Computed values

formula; symmetry; system; method; result
InAu5Pr3 (013); Pmn21; slab: large; learned potential, on a structure that it relaxed and DFT didn't; adsorption energy of O by a learned potential, on a structure that it relaxed and DFT didn't -2.01 eV
Mn2RhSn3; Cmmm; (001) surface, slab: large; learned potential, on a structure that it relaxed and DFT didn't; adsorption energy of O by a learned potential, on a structure that it relaxed and DFT didn't -0.03 eV
Pt5Ba (10-10); P6/mmm; -; learned potential, on a structure that it relaxed and DFT didn't; adsorption energy of O by a learned potential, on a structure that it relaxed and DFT didn't 0.69 eV
V3SiC2; P63/mmc; (10-10) surface, slab: large; learned potential, on a structure that it relaxed and DFT didn't; adsorption energy of O by a learned potential, on a structure that it relaxed and DFT didn't -1.176 eV
NiW2B2 (112); Immm; -; learned potential, on a structure that it relaxed and DFT didn't; adsorption energy of O by a learned potential, on a structure that it relaxed and DFT didn't -1.154 eV
IrSrO4 (111); C2/c; -; learned potential, on a structure that it relaxed and DFT didn't; "adsorption energy of O by a learned potential, on a structure that it relaxed and DFT didn't 3.18 eV; adsorption energy of Cl by a learned potential, on a structure that it relaxed and DFT didn't 0.27 eV; adsorption energy of O less that of Cl by a learned potential, on a structure that it relaxed and DFT didn't 2.91 eV"
Zn3Ni4Mn (01-18); R-3m; slab: large; learned potential, on a structure that it relaxed and DFT didn't; adsorption energy of O by a learned potential, on a structure that it relaxed and DFT didn't -0.60 eV
Mn3As (010); Cmcm; slab: large; learned potential, on a structure that it relaxed and DFT didn't; adsorption energy of O by a learned potential, on a structure that it relaxed and DFT didn't 1.34 eV